First-principles data

When B2 Gd1 O6 Rb3 (Pnnm) is calculated with PBE+U, the computed band gap on the k-point mesh, which may exceed the true gap (0 if below 0.1 eV) is 3.04 eV.

When V2AgF8 (P21/c) is calculated with PBE+U, the computed band gap on the k-point mesh, which may exceed the true gap (0 if below 0.1 eV) is 0.00 eV.

We ran PBE+U on Cs2MnCo2O4 (Cc) and found that its computed band gap on the k-point mesh, which may exceed the true gap (0 if below 0.1 eV) is 1.76 eV.

When Co6 Ge6 In1 (P6/mmm) is calculated with DFT (PBE), the computed band gap on the k-point mesh, which may exceed the true gap (0 if below 0.1 eV) is 0.00 eV.

We ran DFT (r2SCAN) on F5 Mn1 V1 (C2/c) and found that its computed band gap on the k-point mesh, which may exceed the true gap (0 if below 0.1 eV) is 0.93 eV.

We ran DFT (r2SCAN) on Cd1 Cr1 F6 Rb1 (Imma) and found that its computed band gap on the k-point mesh, which may exceed the true gap (0 if below 0.1 eV) is 2.82 eV.

We ran DFT (r2SCAN) on O20 Re1 Ta3 V4 (Pm) and found that its computed band gap on the k-point mesh, which may exceed the true gap (0 if below 0.1 eV) is 0.00 eV.

We ran DFT (r2SCAN) on Na1 Ni2 O8 V3 (Cm) and found that its computed band gap on the k-point mesh, which may exceed the true gap (0 if below 0.1 eV) is 0.00 eV.

We ran PBE+U on F7 Sr1 V1 (P2_1/m) and found that its computed band gap on the k-point mesh, which may exceed the true gap (0 if below 0.1 eV) is 2.37 eV.

We ran DFT (r2SCAN) on Au2 Co1 Ge1 O4 (Pc) and found that its computed band gap on the k-point mesh, which may exceed the true gap (0 if below 0.1 eV) is 1.31 eV.

When Ni1 O8 Ti3 Tl1 (Cm) is calculated with PBE+U, the computed band gap on the k-point mesh, which may exceed the true gap (0 if below 0.1 eV) is 0.00 eV.

We ran PBE+U on K2 O15 V5 Y1 (Cmmm) and found that its computed band gap on the k-point mesh, which may exceed the true gap (0 if below 0.1 eV) is 0.29 eV.